Computed values

ZnNiCoY2 (space group Imm2)
functional: DFT (r2SCAN)
remark: metallic, and in good metals electrons carry most of the heat
bulk over shear modulus: 2.53
longitudinal sound speed: 4.53 km/s
transverse sound speed: 2.30 km/s
mean sound speed: 2.58 km/s
Debye temperature: 291 K
minimum lattice thermal conductivity: 0.73 W/(m K)

CrNpOS2 (space group C2/m)
functional: DFT (r2SCAN)
bulk over shear modulus: 1.76
longitudinal sound speed: 5.15 km/s
transverse sound speed: 2.93 km/s
mean sound speed: 3.26 km/s
Debye temperature: 380 K
minimum lattice thermal conductivity: 0.94 W/(m K)